Simulation summary

Compound, Case, Functional, Remark, Isotropic ¹¹⁵In hyperfine coupling a [MHz], Axial ¹¹⁵In hyperfine coupling b (A∥ = a + 2b) [MHz]
bixbyite In2O3, "Mn on the In site, charge 0, spin 2, on the In site with 6 O at a mean 2.19 Å, about C2 symmetry, nucleus: In with 6 O at 2.16 to 2.24 Å, 3.75 Å from the atom with the most spin, mean of 2 alike", PBEsol on HSE06 geometries, the isotropic part lacks core polarization, 18.4, 0.62